Simulation summary

[r2SCAN+rVV10] pristine Ir(111), Cl atom (bonded to Nb, and to Ir of the surface; one of 4 alike) of intact adsorbed NbCl5, coverage 0.98 per nm²: d_Cl-Nb = 2.58 Å, distance from adsorbate Cl to the bonded surface Ir atom = 2.39 Å, height h above the top non-H atom of the adsorbate-free slab = 2.4 Å